Calculated properties

Calculations on a (010) slab of Nd2GaAlO6 (P21/c, No. 14) (against: GaN) with band alignment (HSE06, as a correction to r²SCAN) (remark: about 0.5 eV more on a face of like energy; 4f levels left out) yield a barrier height for electron injection from GaN (HSE06) of 1.77 eV. Calculations on a (101) slab of calcium ferrite-type CaAl2O4 (Pnma, No. 62) (against: GaN) with band alignment (HSE06, as a correction to r²SCAN) (remark: about 3.9 eV more on a face of like energy) yield a barrier height for electron injection from GaN (HSE06) of 1.39 eV. With band alignment (HSE06, as a correction to r²SCAN), we obtain for the (10-1) surface of ThZr2O6 (C2/m) (against: GaN) a barrier height for electron injection from GaN (HSE06) of 1.68 eV, a valence-band discontinuity ΔE_v seen by holes from GaN (HSE06 hybrid functional) of 1.29 eV and a HSE06 limiting barrier height from GaN at the most stable surface of 1.29 eV. Calculations on a (001) slab of monoclinic Sr2CaWO6 (against: GaN) with band alignment (HSE06, as a correction to r²SCAN) (remark: from the mean of two faces 1.3 eV apart; about 1.7 eV less on a face of like energy) yield a barrier height for electron injection from GaN (HSE06) of 1.74 eV.